When CCHCHCHC* dissociation into CHCHCHC* and C* on Rh(111) with 6.0 preadsorbed O atoms per nm² (1.01 nm² cell) is calculated with rev-vdW-DF2, the breaking C–C bond length in the transition state is 2.46 Å, the TS imaginary mode frequency with a frozen slab (absolute value) is 89 cm^-1, the Bader charge on the adsorbate in the transition state (net) is -0.58 e and the zero-point vibrational energy correction to the forward reaction barrier is -0.06 eV.